Within HSE06@PBE, the (100) surface of ordered NaCl$_{0.6}$Br$_{0.4}$ (C2/m) (18.2 Å thick film) is found to have a CBM depth below vacuum of 1.69 eV.